Computed values

Calculations on the barium nickel germanide BaNiGe (Pnma) with GGA-PBEsol yield an electronic density of states near the Fermi level (within about 0.4 eV) of 0.600 states/eV per atom.